Calculated properties

Y2LuScO6 (space group R3), R3 order with 23% unlike pairs by DFT-PBEsol (remark: doubtful: it includes the strain energy of another functional's geometry) => E_rel (reference: R3 ordering, 100% unlike pairs) 14.13 meV atom⁻¹
rhombohedral AlGa2InO6 (space group R3), R3 atomic arrangement with 50% mixed pairs by MACE-MPA-0 (machine-learned potential) => E_rel (reference: R3 ordering, 100% unlike pairs) 9.527 meV atom⁻¹